Task: estimate the DFT (PBEsol) result for cubic F₆TiY (Fm3̄m, cubic).
Answer: mean atomic volume 17.5 Å³ per atom

Task: estimate the r2SCAN meta-GGA result for tetragonal AgIn₃Rh₂ (P4/mmm, tetragonal).
Answer: mean atomic volume 17.6 Å³ per atom

Task: estimate the DFT (PBEsol) result for monoclinic CdHg₂SSeTe (P2₁, monoclinic).
Answer: mean atomic volume 29.1 Å³ per atom

Q: What does DFT (PBEsol) give for monoclinic Cd₂HgSSe₃Zn (Cm, monoclinic)?
A: The mean atomic volume is 25.8 Å³ per atom.